Calculations on a fluorine interstitial paired with magnesium incorporated on the silicon sublattice in 4H-silicon carbide (4H polytype, charge 0, spin 1/2, on the quasi-cubic site of Si, about Cs symmetry, nucleus: F with 1 C at 1.44 Å and 1 Mg at 1.79 Å, part of the defect, 2.38 Å from the atom with the most spin) with DD-PBE0 on HSE06 geometries yield an isotropic ¹⁹F hyperfine coupling a of 172 MHz, an axial ¹⁹F hyperfine coupling b (A∥ = a + 2b) of 28.1 MHz and a net spin on the atom (in its Voronoi cell) of 0.022 electrons.